Calculations on an O atom (bonded to 2 Ga and 1 Zn; 3.21 Å from the defect) at an O vacancy holding two H (charge +2; as one H on metal and a hydroxyl; the missing O was bonded to 1 In, 2 Ga and 1 Zn; nearest metals Ga at 1.8 Å, Ga at 2.3 Å, In at 2.4 Å, Zn at 2.8 Å and Ga at 3.4 Å) in amorphous In-Ga-Zn oxide (In:Ga:Zn = 2:3:1) with r²SCAN (remark: such values missed their lab check; a learned potential made the glass) yield a ¹⁷O quadrupolar coupling constant C_Q of 5.69 MHz and a quadrupolar asymmetry of 0.48. With HSE06 on r2SCAN geometries, we obtain for an O atom (bonded to 2 Ga and 1 Zn; 3.76 Å from the defect) at an O vacancy holding two H (charge +2; as one H on metal and a hydroxyl; the missing O was bonded to 3 Ga; nearest metals Ga at 1.8 Å, Ga at 2.0 Å, Ga at 2.2 Å, Ga at 3.1 Å and Zn at 3.6 Å) in gallium zinc oxide (amorphous, 5 Ga per 1 Zn) (remark: such values missed their lab check; a learned potential made the glass; the sign means little, as η is near 1) a ¹⁷O quadrupolar coupling constant C_Q of -5.52 MHz. With LAK on r2SCAN geometries, we obtain for an O atom (bonded to 1 In and 2 Ga; 3.29 Å from the defect) at an O vacancy (charge 0; the missing O was bonded to 1 Ga and 2 Zn; nearest metals Zn at 1.5 Å, Ga at 1.7 Å, Zn at 1.9 Å, Ga at 3.2 Å and In at 3.6 Å) in amorphous In-Ga-Zn-O (In:Ga:Zn = 1:4:1) (remark: such values missed their lab check; a learned potential made the glass; includes a lasting rearrangement of the glass) a ¹⁷O quadrupolar coupling constant C_Q of 5.65 MHz. Calculations on an O atom (bonded to 2 Ga and 1 Zn; 2.29 Å from the defect) at interstitial H (charge -1; as H on metal; nearest metals Ga at 1.6 Å, Zn at 1.8 Å, Ga at 2.9 Å, Ga at 3.2 Å and In at 3.4 Å) in amorphous In-Ga-Zn-O (In:Ga:Zn = 3:2:1) with r²SCAN (remark: such values missed their lab check; a learned potential made the glass; usually not the lowest form at this charge) yield a ¹⁷O quadrupolar coupling constant C_Q of 5.10 MHz and a quadrupolar asymmetry of 0.42. With HSE06 on r2SCAN geometries, we obtain for an O atom (bonded to 1 In and 2 Ga; to 2 In and 1 Ga without the defect; 2.67 Å from the defect) at interstitial H (charge -1; as H on metal; nearest metals Ga at 1.8 Å, In at 2.1 Å, In at 2.4 Å, In at 3.3 Å and Ga at 3.5 Å) in amorphous In-Ga oxide (In:Ga = 1:2) (remark: such values missed their lab check; a learned potential made the glass; usually not the lowest form at this charge; includes a lasting rearrangement of the glass) a ¹⁷O quadrupolar coupling constant C_Q of 5.94 MHz.